Calculated properties

1. reaction IrH(PF3)4(g) + 1/2 Si2Cl6(g) + H2(g) → IrSi(s) + 4 PF3(g) + 3 HCl(g): CCSD(T) with measured sublimation enthalpies and rev-vdW-DF2's formation energy of the solid ΔH_rxn(298 K) 3.27 eV
2. reaction 3 Mo(CO)6(g) + 4/3 SiH3Cl(g) → Mo3Si(s) + 1/3 SiCl4(g) + 18 CO(g) + 2 H2(g): ωB97M-V with measured sublimation enthalpies and rev-vdW-DF2's formation energy of the solid (remark: this method missed its lab check) ΔH_rxn(298 K) 5.01 eV
3. reaction 2 MoOCl4(g) + 7/2 SiH4(g) → MoSi2(s) + MoO2Cl2(g) + 3/2 SiCl4(g) + 7 H2(g): CCSD(T) with measured sublimation enthalpies and rev-vdW-DF2's formation energy of the solid ΔH_rxn(298 K) -7.81 eV
4. the reaction Rh(CH2CHCHCH2)Cp(g) + 47/4 O2(g) → Rh(s) + 9 CO2(g) + 11/2 H2O(g): ωB97M-V with measured sublimation enthalpies (remark: this method missed its lab check) ΔH_rxn(298 K) -52.35 eV
5. reaction Ni(iPr-dad)2(g) + 4 SiH3Cl(g) → NiSi2(s) + 4 CH3C(CH2)NH2(g) + 2 SiCl2(g) + 2 C2H4(g) + 4 H2(g), iPr-dad: 1,4-diisopropyl-1,4-diazabutadiene: ωB97M-V with measured sublimation enthalpies and rev-vdW-DF2's formation energy of the solid (remark: this method missed its lab check) ΔH_rxn(298 K) 2.48 eV
6. reaction Ru(CH2CHCH2)2(cod)(g) + 7 N2H4(g) → Ru(s) + 14 HCN(g) + 18 H2(g), cod: 1,5-cyclooctadiene: CCSD(T) with measured sublimation enthalpies ΔH_rxn(298 K) 9.86 eV
7. reaction MoHCp(CO)3(g) + 5/2 N2H4(g) → Mo(s) + 5 HCN(g) + 3 CO(g) + 11/2 H2(g): ωB97M(2) with measured sublimation enthalpies (remark: the same calculation in ωB97M-V missed its lab check) ΔH_rxn(298 K) 4.89 eV
8. reaction Ru(CO)4(g) + 3 [AlH(CH3)2]2(g) → RuAl6(s) + 4 CO(g) + 3 H2(g) + 12 CH3(g): ωB97M(2) with measured sublimation enthalpies and rev-vdW-DF2's formation energy of the solid (remark: the same calculation in ωB97M-V missed its lab check) ΔH_rxn(298 K) 21.75 eV
9. the reaction Al(CH3CH(CH2)CH3)3(g) + Rh(CH2CHCH2)(CO)2(g) → RhAl(s) + 3 CH3C(CH2)CH3(g) + 1/2 CH3CHCH2(g) + 1/2 CH2CCH2(g) + 2 CO(g) + 3/2 H2(g): ωB97M-V with measured sublimation enthalpies and rev-vdW-DF2's formation energy of the solid (remark: this method missed its lab check) ΔH_rxn(298 K) 0.37 eV
10. reaction Ta((CH3)3CN)(N(CH3)2)3(g) + 3 SiH2Cl2(g) → TaSi2(s) + CH3C(CH2)CH3(g) + 2 CH3NCH2(g) + SiCl2(g) + 2 HCN(g) + 9/2 H2(g) + 4 HCl(g): ωB97M(2) with measured sublimation enthalpies and rev-vdW-DF2's formation energy of the solid (remark: the same calculation in ωB97M-V missed its lab check) ΔH_rxn(298 K) 10.21 eV
11. reaction Ir(MeCp)(cod)(g) + 14 (CH3)2NNH2(g) → Ir(s) + 14 CH3NCH2(g) + 14 HCN(g) + 47/2 H2(g), cod: 1,5-cyclooctadiene: ωB97M-V with measured sublimation enthalpies (remark: this method missed its lab check) ΔH_rxn(298 K) 19.81 eV
12. reaction Pt(CH2CHCH2)2(g) + SiH4(g) → PtSi(s) + 2 CH3CHCH2(g) + H2(g): CCSD(T) with measured sublimation enthalpies and rev-vdW-DF2's formation energy of the solid ΔH_rxn(298 K) -3.55 eV
13. reaction Ti(CH3)2Cp2(g) + 2 SiH4(g) → TiSi2(s) + 6 C2H4(g): CCSD(T) with measured sublimation enthalpies and rev-vdW-DF2's formation energy of the solid ΔH_rxn(298 K) 0.49 eV
14. reaction ScCp2Cl(g) + 11/2 [AlH(CH3)2]2(g) → Al3Sc(s) + 2 AlCp(g) + 5 Al(CH3)3(g) + AlCl(g) + 2 H2(g) + 7 CH4(g): ωB97M(2) with measured sublimation enthalpies and rev-vdW-DF2's formation energy of the solid (remark: the same calculation in ωB97M-V missed its lab check) ΔH_rxn(298 K) 3.62 eV
15. reaction Co(Me-amd)2(g) + 2/3 Si3H8(g) → CoSi2(s) + 2 CH3NC(CH3)NCH2(g) + 11/3 H2(g), Me-amd: N,N'-dimethylacetamidinate: ωB97M(2) with measured sublimation enthalpies and rev-vdW-DF2's formation energy of the solid (remark: the same calculation in ωB97M-V missed its lab check) ΔH_rxn(298 K) -0.29 eV
16. the reaction Ru(acac)2(CO)2(g) + 4 Al(CH3)2Cl(g) + H2(g) → RuAl2(s) + 2 Al(CH3)Cl2(g) + 2 CH3CCC(CH3)O(g) + 2 CO(g) + 6 CH3(g) + 2 H2O(g), acac: acetylacetonate: ωB97M-V with measured sublimation enthalpies and rev-vdW-DF2's formation energy of the solid (remark: this method missed its lab check) ΔH_rxn(298 K) 13.44 eV